compound & symmetry & system & functional & remark & surface energy γ [J/m²] & experiment \\
\hline
rutile VO$_{2}$(100) & P4$_{2}$/mnm & film thickness 11.3 Å & PW91 & doubtful: it includes the strain energy of another functional's geometry & 0.6 & - \\
SnSiO4 & I41/amd & (110) surface, 9.3 Å film & PET-OMAD-S (machine-learned potential) & - & 1.2 & - \\
tetragonal ordered Ta$_{0.5}$Nb$_{0.5}$Ru(110) & P4/mmm & film thickness 10.7 Å & PBEsol & - & 2.6 & - \\
orthorhombic IrSbS(100) & Pmn2$_{1}$ & film thickness 5.8 Å & PBE & - & 1.4 & - \\
trigonal ordered Cd$_{0.5}$Zn$_{0.5}$Se(11$\bar{2}$0) & P3m1 & film thickness 4.2 Å & PBE & - & 0.2 & - \\
orthorhombic ordered Zr$_{0.5}$Ti$_{0.5}$Si$_{2}$(110) & F222 & film thickness 8.5 Å & WC & doubtful: it includes the strain energy of another functional's geometry & 2.3 & - \\
monoclinic Ge$_{2}$BiSbTe$_{5}$(010) & Cm & film thickness 9.1 Å & LDA & doubtful: it includes the strain energy of another functional's geometry & 0.3 & - \\
ZrTiO4 & C2/m & (100) surface, 5.1 Å film & PBEsol & doubtful: it includes the strain energy of another functional's geometry & 1.3 & - \\
trigonal ordered Cd$_{0.5}$Mg$_{0.5}$Te(11$\bar{2}$0) & P3m1 & film thickness 7.0 Å & MACE-MPA-0+D3(BJ) (machine-learned potential) & - & 0.4 & - \\
tetragonal CaPd$_{2}$As$_{2}$(100) & I4/mmm & film thickness 6.4 Å & vdW-DF & doubtful: it includes the strain energy of another functional's geometry & 0.8 & - \\
monoclinic Ag$_{3}$O$_{4}$(010) & P2$_{1}$/c & film thickness 9.2 Å & PBE+D3(BJ) & doubtful: it includes the strain energy of another functional's geometry & 1.2 & - \\
SiO2 & I-4 & (110) surface, 18.5 Å film & PBE & doubtful: it includes the strain energy of another functional's geometry & 1.7 & SiO2 (phase not stated): mean surface energy 0.287 J/m² (surface free energy in vacuo) \\
rhombohedral NiPt(11$\bar{2}$0) & R$\bar{3}$m & film thickness 8.1 Å & PBE & - & 2.0 & - \\
monoclinic SnGeSiN$_{4}$(010) & P2$_{1}$/m & film thickness 4.7 Å & PBE & doubtful: it includes the strain energy of another functional's geometry & 1.8 & - \\
rhombohedral PtTe(10$\bar{1}$1) & R$\bar{3}$m & film thickness 6.8 Å & PET-MAD-S 1.6 (machine-learned potential) & - & 0.6 & - \\
Mn$_{2}$AlB$_{2}$ MAB phase(100) & - & film thickness 8.6 Å & PET-OMat-S (machine-learned potential) & - & 3.0 & - \\
rhombohedral CdGeP$_{2}$(11$\bar{2}$0) & R3m & film thickness 4.0 Å & PET-OMat-S (machine-learned potential) & - & 0.3 & - \\
tetragonal AlCu(110) & P4/mmm & film thickness 4.0 Å & PET-OMat-S (machine-learned potential) & - & 1.2 & - \\
orthorhombic WNbO$_{4}$(010) & Cmmm & film thickness 14.1 Å & PBE & doubtful: it includes the strain energy of another functional's geometry & 1.0 & - \\
monoclinic TaAsP(001) & P2/m & film thickness 4.0 Å & PBE & - & 1.9 & - \\
tetragonal TiNbO$_{4}$(100) & I$\bar{4}$m2 & film thickness 7.9 Å & PBE & - & 0.6 & - \\
D03 Fe$_{3}$Ni(110) & - & film thickness 7.9 Å & LDA & doubtful: it includes the strain energy of another functional's geometry & 2.9 & - \\
TaWSi4 & C2/m & (100) surface, 12.0 Å film & PET-MAD-S 1.6 (machine-learned potential) & - & 2.0 & - \\
orthorhombic ordered NbAs$_{0.5}$P$_{0.5}$(010) & Imm2 & film thickness 3.4 Å & r²SCAN & - & 1.9 & - \\
rutile HfO$_{2}$(001) & - & film thickness 9.6 Å & CHGNet 0.3.0 (machine-learned potential) & - & 1.4 & - \\
trigonal RuIr$_{2}$(0001) & P$\bar{3}$m1 & film thickness 13.4 Å & PBEsol & doubtful: it includes the strain energy of another functional's geometry & 2.5 & - \\
trigonal PtCuAl$_{3}$(11$\bar{2}$0) & P3m1 & film thickness 4.2 Å & PBE & - & 1.2 & - \\
tetragonal WRuN(100) & P4/nmm & film thickness 7.1 Å & MACE-MPA-0 (machine-learned potential) & - & 2.4 & - \\
monoclinic GeSiN$_{2}$O(001) & P2$_{1}$ & film thickness 4.8 Å & MACE-MPA-0 (machine-learned potential) & - & 1.4 & - \\
rhombohedral ordered AlAs$_{0.5}$Sb$_{0.5}$(11$\bar{2}$0) & R3m & film thickness 8.4 Å & SevenNet-0 (machine-learned potential) & - & 0.5 & - \\
rhombohedral ZrSiC$_{2}$(11$\bar{2}$0) & R3m & film thickness 9.9 Å & PBEsol & - & 1.3 & - \\
cubic Cu(111) & Fm$\bar{3}$m & film thickness 16.8 Å & PW91 & doubtful: it includes the strain energy of another functional's geometry & 1.3 & Cu (Fm-3m): mean surface energy 1.75 J/m² (in ultra high vacuum or helium) \\